Relaxed structures from a DFT study of O on C's site next to Sc on Si's site in SiC (P63mc)

They can include metastable forms and reference structures, such as a clean host or a free molecule. Learned potentials proposed many of the starting structures, and made any amorphous part.

A periodic cell (C199OScSi199, charge +1), relaxed in r2SCAN:
400
Lattice="15.3894 0 0 -7.6947 13.3276 0 0 0 20.1543" pbc="T T T"
Si 3.078 0 -0.002
Si 6.155 0 0
Si 9.234 0 0
Si 10.772 2.666 -0.001
Si -3.078 5.331 0
Si 0 5.331 -0.002
Si -4.617 7.997 0
Si -1.539 7.998 0.002
Si 1.539 7.996 -0.002
Si -6.156 10.662 -0.002
Si -3.078 10.662 0
Si -0.001 10.661 0.002
Si 3.078 10.662 -0.002
C 3.077 0.001 1.892
C 6.153 0 1.892
C 9.232 0.001 1.889
C 12.31 0.001 1.888
C 15.387 0.002 1.888
C -1.541 2.667 1.888
C 1.537 2.667 1.888
C 4.615 2.667 1.887
C 7.694 2.666 1.887
C 10.771 2.666 1.889
C -3.079 5.332 1.889
C -0.001 5.332 1.888
C 3.077 5.332 1.888
C 6.155 5.332 1.887
C 9.233 5.331 1.887
C -4.618 7.999 1.892
C -1.54 8 1.894
C 1.539 7.997 1.887
C 4.616 7.997 1.888
C 7.693 7.997 1.887
C -6.157 10.663 1.892
C -3.08 10.664 1.893
C -0.004 10.662 1.894
C 3.077 10.663 1.888
C 6.154 10.663 1.888
Si -0.003 1.78 2.515
Si 3.077 1.781 2.512
Si 6.155 1.78 2.514
Si 9.233 1.778 2.518
Si 12.309 1.778 2.517
Si -1.54 4.444 2.517
Si 1.538 4.445 2.515
Si 4.616 4.444 2.516
Si 7.694 4.443 2.516
Si 10.772 4.443 2.518
Si -3.079 7.108 2.518
Si 0.001 7.109 2.516
Si 3.077 7.109 2.516
Si 6.154 7.108 2.516
Si 9.231 7.107 2.514
Si -4.617 9.775 2.519
Si -1.544 9.777 2.525
Si 1.539 9.773 2.516
Si 4.614 9.773 2.515
Si 7.691 9.773 2.512
Si -6.16 12.442 2.511
Si -3.079 12.438 2.519
Si 0 12.44 2.518
Si 3.076 12.44 2.517
Si 6.152 12.44 2.515
C -0.003 1.78 4.413
C 3.075 1.783 4.413
C 6.154 1.781 4.41
C 9.232 1.778 4.415
C 12.309 1.778 4.414
C -1.541 4.445 4.415
C 1.538 4.446 4.412
C 4.616 4.444 4.414
C 7.693 4.444 4.412
C 10.771 4.444 4.415
C -3.08 7.109 4.414
C 0.001 7.109 4.411
C 3.078 7.108 4.414
C 6.154 7.108 4.414
C 9.229 7.108 4.41
C -4.619 9.777 4.427
C -1.549 9.779 4.435
C 1.538 9.772 4.411
C 4.614 9.773 4.412
C 7.689 9.773 4.413
C -6.162 12.443 4.412
C -3.082 12.44 4.427
C -0.002 12.44 4.414
C 3.075 12.439 4.415
C 6.152 12.44 4.413
Si 3.071 0.01 5.013
Si 6.16 0.008 5.029
Si 9.232 0.001 5.038
Si 12.306 0.002 5.035
Si 15.38 0.006 5.028
Si 1.534 2.673 5.03
Si 4.618 2.67 5.032
Si 7.695 2.668 5.034
Si 10.77 2.667 5.037
Si 13.846 2.669 5.035
Si -0.001 5.334 5.034
Si 3.077 5.333 5.035
Si 6.155 5.331 5.034
Si 9.231 5.33 5.034
Si 12.31 5.332 5.038
Si -1.537 7.992 5.035
Si 1.539 7.997 5.036
Si 4.615 7.996 5.035
Si 7.692 7.993 5.032
Si 10.767 7.989 5.029
Si 0.005 10.663 5.035
Si 3.075 10.662 5.034
Si 6.147 10.663 5.03
Si 9.221 10.663 5.013
Si -3.086 10.667 5.055
C 3.063 0.017 6.927
C 6.156 0.013 6.913
C 9.231 0 6.929
C 12.307 0.001 6.926
C 15.379 0.006 6.925
C -1.542 2.669 6.926
C 1.535 2.673 6.922
C 4.614 2.665 6.926
C 7.694 2.669 6.923
C 10.77 2.667 6.927
C -3.079 5.334 6.929
C 0.002 5.332 6.924
C 3.078 5.331 6.926
C 6.155 5.331 6.926
C 9.23 5.33 6.923
C -1.531 7.992 6.915
C 1.541 7.996 6.926
C 4.617 7.996 6.926
C 7.694 7.999 6.926
C 10.761 7.989 6.913
C 0.008 10.657 6.915
C 3.078 10.66 6.924
C 6.147 10.662 6.922
C 9.212 10.667 6.927
C -3.101 10.676 7.03
Si -4.674 11.584 7.425
Si 1.514 0.91 7.543
Si 4.626 0.892 7.541
Si 9.235 8.876 7.541
Si 7.663 11.561 7.543
Si 7.699 0.898 7.56
Si 10.768 0.891 7.558
Si 13.836 0.897 7.555
Si -0.006 3.561 7.554
Si 3.077 3.558 7.554
Si 6.158 3.555 7.554
Si 9.232 3.555 7.557
Si 12.307 3.557 7.558
Si -1.535 6.215 7.562
Si 1.54 6.22 7.558
Si 4.617 6.22 7.556
Si 7.695 6.217 7.554
Si 10.766 6.211 7.56
Si -3.078 8.823 7.567
Si 0.003 8.884 7.558
Si 3.078 8.884 7.558
Si 6.152 8.884 7.554
Si 1.545 11.549 7.562
Si -1.485 11.582 7.567
Si 4.608 11.552 7.554
O -4.898 11.713 9.341
C 4.605 0.847 9.442
C 1.51 0.907 9.444
C -3.066 8.687 9.399
C 9.264 8.917 9.442
C -1.361 11.64 9.399
C 7.664 11.566 9.444
C 7.709 0.919 9.455
C 10.773 0.892 9.453
C 13.841 0.894 9.451
C -0.002 3.549 9.45
C 3.079 3.549 9.452
C 6.154 3.548 9.451
C 9.233 3.555 9.453
C 12.309 3.552 9.453
C -1.517 6.187 9.456
C 1.545 6.214 9.453
C 4.62 6.218 9.452
C 7.699 6.224 9.451
C 10.753 6.192 9.455
C 0.008 8.881 9.452
C 3.086 8.883 9.453
C 6.16 8.887 9.452
C 1.578 11.548 9.456
C 4.62 11.554 9.45
Sc -3.142 10.699 9.953
Si 6.2 0.004 10.083
Si 9.239 0 10.077
Si 12.304 0.003 10.079
Si 15.361 0.017 10.085
Si 3.03 0.132 10.095
Si 1.528 2.691 10.081
Si 4.617 2.669 10.08
Si 7.703 2.675 10.082
Si 10.771 2.667 10.078
Si 13.844 2.671 10.079
Si -3.075 5.326 10.077
Si 0.01 5.321 10.081
Si 3.082 5.333 10.078
Si 6.155 5.332 10.078
Si 9.23 5.319 10.082
Si -1.522 7.963 10.078
Si 1.545 7.993 10.078
Si 4.617 7.993 10.078
Si 7.692 7.995 10.08
Si 10.791 7.956 10.083
Si 9.095 10.638 10.095
Si 0.038 10.665 10.078
Si 3.091 10.659 10.081
Si 6.129 10.659 10.081
C -6.136 10.676 11.939
C -4.619 13.304 11.939
C 6.161 0.001 11.969
C 9.235 -0.001 11.966
C 12.311 0 11.966
C 15.385 0.002 11.965
C -1.539 2.666 11.966
C 1.54 2.663 11.965
C 4.619 2.659 11.963
C 7.696 2.668 11.969
C 10.773 2.666 11.966
C -3.076 5.33 11.966
C 0.006 5.326 11.969
C 3.082 5.328 11.966
C 6.159 5.329 11.965
C 9.233 5.329 11.969
C -4.615 7.992 11.969
C -1.532 7.99 11.969
C 1.544 7.994 11.967
C 4.622 7.995 11.966
C 7.702 7.998 11.963
C 0.009 10.659 11.969
C 3.085 10.659 11.969
C 6.158 10.662 11.965
C -3.072 10.659 12.088
Si -0.004 1.782 12.601
Si 3.08 1.783 12.596
Si 6.164 1.774 12.602
Si 9.235 1.776 12.599
Si 12.31 1.778 12.599
Si -1.537 4.444 12.599
Si 1.542 4.445 12.603
Si 4.62 4.443 12.598
Si 7.697 4.441 12.603
Si 10.775 4.442 12.599
Si -3.07 7.106 12.601
Si 0.004 7.106 12.601
Si 3.081 7.107 12.599
Si 6.157 7.106 12.598
Si 9.24 7.103 12.602
Si -4.593 9.766 12.614
Si -1.535 9.771 12.608
Si 1.543 9.771 12.601
Si 4.616 9.77 12.603
Si 7.69 9.769 12.596
Si -6.166 12.445 12.601
Si -3.059 12.422 12.614
Si 0.006 12.433 12.601
Si 3.077 12.437 12.599
Si 6.149 12.44 12.601
C 0 1.776 14.492
C 3.078 1.771 14.485
C 6.159 1.778 14.494
C 9.235 1.776 14.494
C 12.312 1.777 14.492
C -1.537 4.442 14.493
C 1.542 4.44 14.494
C 4.619 4.44 14.491
C 7.696 4.442 14.495
C 10.774 4.442 14.494
C -3.076 7.109 14.496
C 0.005 7.105 14.495
C 3.082 7.106 14.493
C 6.159 7.108 14.491
C 9.235 7.105 14.494
C -4.629 9.766 14.506
C -1.525 9.765 14.508
C 1.544 9.771 14.495
C 4.621 9.772 14.494
C 7.7 9.776 14.485
C -6.153 12.438 14.487
C 0.001 12.437 14.496
C 3.079 12.438 14.493
C 6.157 12.439 14.492
C -3.078 12.453 14.506
Si 0 0 15.117
Si 3.081 0 15.123
Si 6.159 0.002 15.123
Si 12.31 0.001 15.117
Si -1.54 2.666 15.117
Si 1.539 2.665 15.116
Si 4.621 2.664 15.115
Si 7.698 2.665 15.118
Si 10.773 2.665 15.117
Si -3.077 5.332 15.118
Si 0.002 5.33 15.118
Si 3.08 5.33 15.117
Si 6.158 5.33 15.117
Si 9.235 5.329 15.118
Si -1.533 7.994 15.123
Si 1.542 7.995 15.118
Si 4.619 7.995 15.117
Si 7.698 7.994 15.115
Si 10.772 7.993 15.123
Si -6.154 10.659 15.123
Si -3.074 10.66 15.109
Si 0.005 10.658 15.123
Si 3.079 10.661 15.118
Si 6.156 10.663 15.116
Si 1.539 13.326 15.118
C 0.001 0 17.004
C 3.076 0 17.008
C 6.158 0 17.01
C 9.235 -0.001 17.007
C 12.312 0 17.005
C -1.538 2.665 17.005
C 1.54 2.664 17.003
C 4.616 2.664 17.003
C 7.696 2.665 17.006
C 10.773 2.665 17.005
C -3.077 5.33 17.007
C 0.001 5.33 17.006
C 3.079 5.33 17.005
C 6.156 5.331 17.004
C 9.235 5.331 17.006
C -4.616 7.995 17.01
C -1.537 7.994 17.011
C 1.54 7.996 17.007
C 4.618 7.996 17.005
C 7.696 7.998 17.003
C -6.157 10.664 17.008
C -3.077 10.662 17.004
C 0.003 10.662 17.011
C 3.079 10.662 17.006
C 6.158 10.662 17.003
Si 1.539 0.888 17.637
Si 4.618 0.888 17.636
Si 7.696 0.888 17.638
Si 10.773 0.889 17.636
Si 13.85 0.889 17.635
Si 0 3.554 17.635
Si 3.078 3.554 17.634
Si 6.156 3.553 17.634
Si 9.234 3.554 17.636
Si 12.312 3.554 17.636
Si -1.538 6.219 17.639
Si 1.54 6.219 17.636
Si 4.617 6.219 17.635
Si 7.696 6.219 17.634
Si 10.774 6.219 17.638
Si -3.076 8.885 17.637
Si 0.001 8.885 17.638
Si 3.079 8.885 17.636
Si 6.156 8.885 17.634
Si 9.235 8.885 17.636
Si -4.615 11.549 17.636
Si -1.538 11.549 17.637
Si 1.54 11.55 17.639
Si 4.617 11.55 17.635
Si 7.695 11.551 17.637
C 1.538 0.889 19.532
C 4.616 0.889 19.532
C 7.694 0.888 19.533
C 10.772 0.889 19.531
C 13.85 0.889 19.53
C 0 3.554 19.53
C 3.077 3.554 19.53
C 6.155 3.554 19.53
C 9.234 3.554 19.531
C 12.311 3.554 19.531
C -1.539 6.22 19.534
C 1.539 6.219 19.531
C 4.617 6.22 19.53
C 7.694 6.22 19.53
C 10.773 6.22 19.533
C -3.078 8.886 19.534
C 0 8.885 19.534
C 3.078 8.885 19.531
C 6.156 8.886 19.53
C 9.233 8.886 19.532
C -4.617 11.551 19.533
C -1.54 11.55 19.534
C 1.539 11.551 19.534
C 4.617 11.551 19.53
C 7.694 11.551 19.532
Si -0.002 0.001 20.152
Si 12.311 0 20.152
Si -1.54 2.666 20.152
Si 1.538 2.667 20.152
Si 4.616 2.666 20.151
Si 7.695 2.666 20.152
Si 3.078 5.332 20.152
Si 6.155 5.331 20.151
Si 9.233 5.331 20.152
Si 4.616 7.997 20.152
Si 7.694 7.997 20.151
Si 6.155 10.662 20.152

A periodic cell (C199OScSi199, net moment 1 μB), relaxed in r2SCAN:
400
Lattice="15.3894 0 0 -7.6947 13.3276 0 0 0 20.1543" pbc="T T T"
Si -0.001 0.001 0
Si 3.077 0 0.001
Si 6.155 0 0.001
Si 9.234 0.001 0.001
Si 12.311 0.001 -0.001
Si -1.54 2.666 0
Si 1.538 2.665 0.001
Si 4.616 2.665 -0.002
Si -0.001 5.331 0.002
Si 3.077 5.33 0
Si 12.31 5.33 -0.002
Si -1.54 7.997 0
Si 1.538 7.997 0.001
Si -3.079 10.662 -0.001
Si -0.001 10.663 0.001
Si 3.078 10.664 0
C 3.076 -0.001 1.891
C 9.232 0 1.889
C 12.309 0 1.889
C 15.386 0 1.889
C 1.536 2.666 1.89
C 4.613 2.665 1.887
C 7.692 2.663 1.885
C 10.77 2.665 1.887
C 13.847 2.666 1.89
C -0.004 5.332 1.892
C 3.074 5.33 1.889
C 6.151 5.329 1.884
C 9.228 5.326 1.88
C 12.308 5.329 1.887
C -1.543 7.998 1.89
C 1.535 7.996 1.89
C 4.612 7.996 1.886
C 7.686 7.996 1.878
C 10.767 7.995 1.886
C -3.081 10.661 1.889
C -0.003 10.661 1.892
C 3.076 10.663 1.889
C 6.151 10.662 1.886
C 9.229 10.662 1.886
C -1.543 13.326 1.891
Si -0.003 1.777 2.52
Si 3.074 1.778 2.518
Si 6.152 1.777 2.516
Si 9.23 1.776 2.518
Si 12.308 1.777 2.519
Si -1.542 4.442 2.519
Si 1.535 4.443 2.52
Si 4.612 4.441 2.517
Si 7.688 4.439 2.512
Si 10.768 4.441 2.515
Si -3.082 7.106 2.512
Si -0.005 7.109 2.521
Si 3.073 7.107 2.518
Si 6.148 7.106 2.512
Si 9.22 7.103 2.5
Si -4.621 9.775 2.514
Si -1.544 9.774 2.521
Si 1.538 9.773 2.517
Si 4.613 9.773 2.517
Si 7.689 9.772 2.511
Si -6.16 12.439 2.518
Si -3.082 12.436 2.522
Si -0.002 12.439 2.519
Si 3.075 12.439 2.52
Si 6.153 12.439 2.518
C -0.005 1.777 4.416
C 3.072 1.778 4.412
C 6.149 1.776 4.409
C 9.229 1.776 4.414
C 12.307 1.777 4.415
C -1.544 4.443 4.415
C 1.531 4.444 4.417
C 4.609 4.44 4.412
C 7.683 4.437 4.407
C 10.766 4.442 4.412
C -3.087 7.106 4.408
C -0.01 7.111 4.422
C 3.07 7.106 4.413
C 6.142 7.103 4.406
C 9.208 7.096 4.387
C -4.624 9.771 4.412
C -1.546 9.775 4.422
C 1.538 9.771 4.41
C 4.612 9.772 4.411
C 7.685 9.77 4.405
C -6.162 12.439 4.412
C -3.084 12.433 4.423
C -0.003 12.438 4.414
C 3.075 12.439 4.415
C 6.152 12.439 4.414
Si 3.07 0.003 5.036
Si 6.152 0.002 5.034
Si 9.23 -0.001 5.039
Si 12.308 0 5.038
Si 15.385 0 5.039
Si 1.534 2.667 5.039
Si 4.611 2.664 5.037
Si 7.687 2.662 5.034
Si 10.768 2.664 5.036
Si 13.846 2.665 5.039
Si -0.007 5.332 5.041
Si 3.072 5.33 5.038
Si 6.146 5.327 5.032
Si 9.218 5.324 5.023
Si 12.306 5.329 5.033
Si -1.55 7.998 5.034
Si 1.535 7.997 5.037
Si 4.608 7.995 5.033
Si 7.677 7.992 5.022
Si 10.739 7.98 4.988
Si -3.086 10.66 5.049
Si 0.004 10.661 5.033
Si 3.076 10.661 5.037
Si 6.149 10.661 5.034
Si 9.221 10.661 5.028
C 3.071 0.008 6.916
C 6.15 0.005 6.913
C 9.231 0.001 6.929
C 12.309 0.002 6.927
C 15.386 0.001 6.929
C 1.532 2.671 6.927
C 4.611 2.664 6.926
C 7.687 2.663 6.922
C 10.769 2.667 6.926
C 13.847 2.669 6.928
C -0.01 5.339 6.933
C 3.071 5.331 6.927
C 6.145 5.327 6.922
C 9.213 5.32 6.912
C 12.306 5.331 6.927
C 1.53 7.996 6.926
C 4.606 7.993 6.922
C 7.669 7.989 6.911
C 10.71 7.962 6.858
C 0.011 10.657 6.913
C 3.079 10.661 6.925
C 6.148 10.661 6.922
C 9.214 10.657 6.91
C -1.569 8.004 6.951
C -3.091 10.645 6.981
Si -3.168 8.832 7.423
Si 7.679 6.215 7.549
Si 10.748 6.195 7.527
Si 9.194 8.884 7.527
Si 1.535 0.894 7.564
Si 4.612 0.885 7.558
Si 7.691 0.889 7.562
Si 10.771 0.89 7.559
Si 13.848 0.891 7.56
Si 9.223 3.547 7.552
Si -0.004 3.559 7.561
Si 3.074 3.554 7.559
Si 6.149 3.55 7.556
Si 12.308 3.553 7.558
Si -1.547 6.223 7.567
Si 1.536 6.222 7.56
Si 4.609 6.218 7.556
Si 0.001 8.894 7.558
Si 3.075 8.886 7.559
Si 6.14 8.885 7.552
Si -4.662 11.571 7.569
Si -1.499 11.568 7.56
Si 1.547 11.552 7.562
Si 4.615 11.552 7.558
Si 7.682 11.551 7.559
O -3.494 8.696 9.114
C 9.233 3.554 9.447
C 7.685 6.218 9.447
C 10.748 6.191 9.428
C 0.079 8.91 9.449
C 6.144 8.888 9.448
C 9.183 8.887 9.43
C -4.753 11.625 9.406
C -1.362 11.64 9.389
C 1.528 0.917 9.457
C 4.619 0.885 9.451
C 7.711 0.918 9.456
C 10.781 0.901 9.453
C 13.85 0.899 9.454
C -0.004 3.569 9.457
C 3.078 3.556 9.455
C 6.154 3.555 9.452
C 12.314 3.569 9.453
C -1.538 6.243 9.466
C 1.545 6.224 9.457
C 4.616 6.22 9.453
C 3.103 8.89 9.455
C 1.59 11.562 9.457
C 4.623 11.559 9.453
C 7.662 11.554 9.453
Si 10.637 7.924 10.02
Sc -3.024 10.498 9.986
Si -0.001 0.008 10.075
Si 3.065 0.002 10.073
Si 6.178 0.009 10.071
Si 9.244 0.012 10.076
Si 12.316 0.007 10.077
Si -1.538 2.674 10.078
Si 1.535 2.677 10.08
Si 4.617 2.66 10.076
Si 7.698 2.674 10.077
Si 10.776 2.673 10.075
Si -3.08 5.342 10.08
Si 0.009 5.337 10.088
Si 3.082 5.329 10.08
Si 6.149 5.327 10.075
Si 9.213 5.314 10.071
Si 1.584 7.997 10.086
Si 4.623 7.995 10.078
Si 7.663 7.996 10.071
Si 0.05 10.697 10.078
Si 3.102 10.668 10.081
Si 6.146 10.667 10.077
Si 9.208 10.685 10.07
Si -1.327 7.958 10.195
C -4.582 8.018 11.898
C 0.003 0.003 11.966
C 3.082 0 11.968
C 6.163 0.003 11.967
C 9.241 0.005 11.967
C 12.316 0.004 11.966
C -1.536 2.671 11.967
C 1.543 2.668 11.969
C 4.621 2.665 11.966
C 7.699 2.672 11.967
C 10.777 2.672 11.964
C -3.073 5.339 11.964
C 0.01 5.332 11.976
C 3.084 5.331 11.97
C 6.159 5.332 11.965
C 9.238 5.335 11.958
C -1.496 7.99 12.042
C 1.558 7.997 11.977
C 4.627 7.997 11.968
C 7.699 8 11.96
C -6.155 10.663 11.964
C 0.015 10.664 11.973
C 3.089 10.664 11.971
C 6.158 10.663 11.967
C -3.063 10.66 12.114
Si 0.005 1.779 12.597
Si 3.082 1.773 12.597
Si 6.161 1.776 12.596
Si 9.237 1.781 12.596
Si 12.316 1.78 12.596
Si -1.532 4.446 12.6
Si 1.548 4.439 12.603
Si 4.622 4.44 12.598
Si 7.697 4.445 12.597
Si 10.777 4.446 12.594
Si -3.061 7.113 12.593
Si 0.036 7.097 12.635
Si 3.093 7.107 12.604
Si 6.163 7.107 12.598
Si 9.244 7.116 12.575
Si -4.603 9.793 12.607
Si -1.528 9.79 12.637
Si 1.551 9.778 12.605
Si 4.624 9.775 12.601
Si 7.699 9.779 12.595
Si -6.149 12.441 12.595
Si -3.07 12.434 12.608
Si 0.005 12.443 12.599
Si 3.083 12.442 12.597
Si 6.16 12.442 12.596
C 0.003 1.779 14.493
C 3.081 1.779 14.495
C 6.161 1.781 14.494
C 9.238 1.78 14.492
C 12.316 1.78 14.492
C -1.534 4.447 14.495
C 1.546 4.442 14.498
C 4.622 4.443 14.493
C 7.7 4.446 14.491
C 10.778 4.446 14.489
C -3.073 7.116 14.489
C 0.022 7.102 14.52
C 3.089 7.107 14.498
C 6.163 7.109 14.492
C 9.247 7.114 14.474
C -4.625 9.765 14.506
C -1.515 9.771 14.527
C 1.549 9.774 14.501
C 4.622 9.774 14.496
C 7.696 9.776 14.491
C -6.151 12.439 14.494
C 0.005 12.441 14.498
C 3.083 12.441 14.494
C 6.159 12.441 14.492
C -3.073 12.456 14.512
Si 0.005 0 15.115
Si 3.083 0.003 15.121
Si 6.159 0.005 15.122
Si 9.237 0.002 15.116
Si 12.316 0.002 15.115
Si -1.535 2.667 15.116
Si 1.544 2.665 15.118
Si 4.621 2.665 15.116
Si 7.699 2.668 15.114
Si 10.777 2.668 15.114
Si -3.073 5.336 15.114
Si 0.01 5.327 15.127
Si 3.084 5.33 15.119
Si 6.16 5.332 15.115
Si 9.24 5.335 15.108
Si -4.612 8 15.12
Si -1.525 7.997 15.126
Si 1.553 7.998 15.129
Si 4.625 7.998 15.118
Si 7.702 8 15.108
Si -6.155 10.662 15.119
Si -3.072 10.666 15.109
Si 0.012 10.665 15.13
Si 3.085 10.664 15.119
Si 6.16 10.664 15.115
C 0.002 0.002 17.006
C 3.078 0.002 17.011
C 6.161 0.002 17.011
C 9.237 0.002 17.007
C 12.314 0.002 17.005
C -1.537 2.667 17.005
C 1.541 2.665 17.008
C 4.619 2.666 17.006
C 7.697 2.667 17.004
C 10.775 2.668 17.003
C -3.075 5.333 17.004
C 0.003 5.328 17.013
C 3.081 5.331 17.008
C 6.158 5.332 17.004
C 9.237 5.334 16.999
C -4.614 7.995 17.007
C -1.535 7.994 17.013
C 1.545 7.998 17.015
C 4.621 7.997 17.006
C 7.7 7.997 16.999
C -6.155 10.664 17.008
C -3.076 10.663 17.006
C 0.007 10.665 17.017
C 3.082 10.664 17.008
C 6.159 10.664 17.005
Si 1.54 0.889 17.638
Si 4.619 0.888 17.637
Si 7.698 0.889 17.637
Si 10.775 0.89 17.634
Si 13.852 0.89 17.635
Si 0.002 3.553 17.639
Si 3.08 3.553 17.636
Si 6.157 3.554 17.633
Si 9.235 3.555 17.63
Si 12.314 3.555 17.633
Si -1.536 6.219 17.64
Si 1.542 6.22 17.639
Si 4.619 6.22 17.635
Si 7.697 6.22 17.63
Si 10.775 6.22 17.634
Si -3.075 8.887 17.635
Si 0.004 8.887 17.64
Si 3.082 8.888 17.639
Si 6.159 8.887 17.631
Si 9.237 8.887 17.633
Si -4.614 11.551 17.636
Si -1.537 11.552 17.637
Si 1.543 11.554 17.641
Si 4.62 11.553 17.635
Si 7.696 11.553 17.636
C 1.538 0.889 19.534
C 4.616 0.888 19.533
C 7.695 0.888 19.533
C 10.773 0.889 19.53
C 13.85 0.889 19.531
C -0.001 3.554 19.534
C 3.077 3.554 19.532
C 6.155 3.553 19.529
C 9.233 3.553 19.526
C 12.311 3.554 19.53
C -1.54 6.219 19.535
C 1.538 6.219 19.534
C 4.616 6.22 19.53
C 7.694 6.219 19.526
C 10.772 6.219 19.53
C -3.079 8.885 19.532
C 0 8.885 19.535
C 3.078 8.886 19.534
C 6.155 8.886 19.527
C 9.233 8.885 19.529
C -4.617 11.551 19.532
C -1.54 11.551 19.533
C 1.54 11.552 19.535
C 4.617 11.552 19.531
C 7.694 11.552 19.531
Si 6.154 5.33 20.149
Si 9.232 5.329 20.147
Si 7.692 7.997 20.146
Si 7.694 2.665 20.151
Si 10.772 2.666 20.151
Si 4.616 7.997 20.151
Si 10.771 7.997 20.15
Si -6.157 10.663 20.151
Si 6.155 10.663 20.151
